PBE+D3(BJ) gives trigonal K$_2$NaCl$_3$ (11-20) (P-3m1) (8.6 Å thin film) an electron affinity (EA) of 1.61 eV.